We ran one-shot HSE06 on r2SCAN+rVV10 orbitals and geometries on an isolated slab with 6 metal-atom layers built from bulk antipolar Pbca ZrO2 in the (001) orientation (clean film indexed on a 10.1 × 5.3 × 5.1 Å cell, 1 Al_Zr with 1 interstitial H per 53 Å² surface supercell, dopants in the outer cation layer) (remark: the same calculation in r2SCAN+rVV10 missed its lab check; includes a lasting rearrangement of the host with the dopants in the middle; includes a rearrangement of a face with the dopants in the middle) and found that its ΔE_seg vs. mid-slab site (< 0 if segregation is favored) is -1.575 eV per Al.